First-principles data

* barium zirconium hafnium oxide Ba3ZrHf2O9 [P4/mmm, No. 123]: MACE-MPA-0 (machine-learned potential) bulk elastic modulus 156 GPa
* In2Te5 [I4/m]: DFT (PBEsol) bulk elastic modulus 20 GPa
* ordered Cd0.5Zn0.5O [P-4m2, No. 115]: DFT (PBE) bulk elastic modulus 109 GPa
* ordered Zr0.5Hf0.5N [P4/mmm, No. 123], with the lattice vectors of ZrTiN2: MACE-MPA-0 (machine-learned potential) bulk elastic modulus 397 GPa
* In2GaSb3 [P3m1]: DFT (PBEsol) bulk elastic modulus 45 GPa
* ZrCuAl2 intermetallic [P4/nmm, No. 129]: DFT (PBEsol) bulk elastic modulus 109 GPa
* fcc copper: PET-OMAD-S (machine-learned potential) bulk elastic modulus 152 GPa; vs experiment: bulk modulus = 140 GPa (fcc)
* scandium yttrium nitride ScYN2 [P4/mmm, No. 123], with the lattice vectors of ScInN2: DFT (r2SCAN) bulk elastic modulus 261 GPa